Calculated properties

formula, space group, method, E_f [eV atom⁻¹]
Nd4Mg3Co2, P2/m, DFT (r2SCAN), -0.06